Computed values

r2SCAN meta-GGA run on orthorhombic palladium monotelluride (space group Imm2, orthorhombic) finished: reflectance (450 nm) = 55 %, reflectance (550 nm) = 66 %, reflectance (633 nm) = 72 %, reflectance (650 nm) = 72 %
r2SCAN meta-GGA run on tetragonal ZrMnCoSi2 (space group I-4m2, tetragonal) finished: reflectance (450 nm) = 46 %, reflectance (550 nm) = 52 %, reflectance (633 nm) = 55 %, reflectance (650 nm) = 56 %
r2SCAN meta-GGA run on hexagonal barium rhodate (space group P63/mmc, hexagonal) finished: reflectance (450 nm) = 20 %, reflectance (550 nm) = 19 %, reflectance (633 nm) = 15 %, reflectance (650 nm) = 15 %
r2SCAN meta-GGA run on Mg2TiPd3 (space group Cmmm) finished: reflectance (450 nm) = 46 %, reflectance (550 nm) = 56 %, reflectance (633 nm) = 55 %, reflectance (650 nm) = 55 %